Calculated properties

Pt10CdIn in Cmmm, 2 + 2 superlattice / DFT-PBEsol / heat of formation: -0.18 eV per atom